First-principles data

| Formula | Case | Functional | Remark | Core-level Sr 3d5/2 binding energy (from the vacuum level, calibrated to one measured line) [eV] |
|---|---|---|---|---|
| gaseous bis(cyclopentadienyl)strontium (SrCp2) | Sr atom (bonded to 10 C), isolated molecule | r²SCAN ΔSCF on r²SCAN+rVV10 geometries | its lab check passed, but lacked some of these elements; its calibration, in a metal, may not carry over | 139.68 |
| gaseous bis(pentamethylcyclopentadienyl)strontium (Sr(C5Me5)2) | Sr atom (bonded to 10 C), free molecule | HSE06 ΔSCF on r²SCAN+rVV10 geometries | its lab check passed, but lacked some of these elements; its calibration, in a metal, may not carry over | 138.78 |